Computed values

Crystal & Space group & Theory & Result \\
\hline
Ni2CoV2O8 (nickel cobalt vanadium oxide) & Cmce, no. 64 & r2SCAN+U & Ni atomic magnetic moment μ(Ni) 1.68 μ_B; Co atomic magnetic moment μ(Co) 2.58 μ_B; V atomic magnetic moment μ(V) 0.10 μ_B \\
Na4Cd3PuO8 (sodium cadmium plutonium oxide) & R-3m, no. 166 & DFT-r2SCAN & Pu atomic magnetic moment μ(Pu) 2.15 μ_B \\
intermetallic Hf3Mn2Rh & P4/mmm, no. 123 & DFT-r2SCAN & Mn atomic magnetic moment μ(Mn) 0.67 μ_B \\
PaU2PuAs4 (protactinium uranium plutonium arsenide) & P2/m, no. 10 & DFT-r2SCAN & Pa atomic magnetic moment μ(Pa) 0.82 μ_B; Pu atomic magnetic moment μ(Pu) 4.92 μ_B \\